Calculated properties

compound, symmetry, method, result
AsBi3Sr6, "P2_1/c, #14", r²SCAN shifted to the HSE06 gap with spin–orbit coupling, static index of refraction (electronic only) 3.12; clamped-ion dielectric permittivity ε(∞) 9.70; refractive index at 589 nm 3.41; static electronic birefringence 0.096; birefringence at a wavelength of 589 nm 0.351; direct optical absorption onset E_onset at 1 μm⁻¹ 0.57 eV
RbKTcCl6, P-31c, r²SCAN+rVV10 shifted to the HSE06 gap, static index of refraction (electronic only) 1.76; clamped-ion dielectric permittivity ε(∞) 3.09; refractive index at 589 nm 1.81; static electronic birefringence 0.001; birefringence at a wavelength of 589 nm 0.006; Abbe value 18
La2LiO6Ru, "P2_1/c, #14", r²SCAN shifted to the HSE06 gap, static index of refraction (electronic only) 2.31; clamped-ion dielectric permittivity ε(∞) 5.33; refractive index at 589 nm 2.44; static electronic birefringence 0.040; birefringence at a wavelength of 589 nm 0.067; direct optical absorption onset E_onset at 1 μm⁻¹ 2.82 eV
LiBF4·H2O, "Pnna, #52", r²SCAN shifted to the HSE06 gap, static index of refraction (electronic only) 1.36; clamped-ion dielectric permittivity ε(∞) 1.84; refractive index at 589 nm 1.36; static electronic birefringence 0.018; birefringence at a wavelength of 589 nm 0.018; Abbe value 140
CuMo3O10·H2O, "Pnma, #62", r²SCAN shifted to the HSE06 gap, static index of refraction (electronic only) 2.08; clamped-ion dielectric permittivity ε(∞) 4.31; refractive index at 589 nm 2.14; static electronic birefringence 0.081; birefringence at a wavelength of 589 nm 0.083; Abbe value 24
BaSe4TlU, "I4mm, #107", r²SCAN+rVV10 shifted to the HSE06 gap, static index of refraction (electronic only) 2.70; clamped-ion dielectric permittivity ε(∞) 7.27; refractive index at 589 nm 3.75; static electronic birefringence 0.117; birefringence at a wavelength of 589 nm 0.612; direct optical absorption onset E_onset at 1 μm⁻¹ 1.71 eV
NaLaNb2O7, I-4m2, r²SCAN shifted to the HSE06 gap, static index of refraction (electronic only) 2.01; clamped-ion dielectric permittivity ε(∞) 4.03; refractive index at 589 nm 2.06; static electronic birefringence 0.036; birefringence at a wavelength of 589 nm 0.028; Abbe value 28
ClHIPm, "R3m, #160", r²SCAN+rVV10 shifted to the HSE06 gap, static index of refraction (electronic only) 2.16; clamped-ion dielectric permittivity ε(∞) 4.64; refractive index at 589 nm 2.23; static electronic birefringence 0.083; birefringence at a wavelength of 589 nm 0.100; Abbe value 20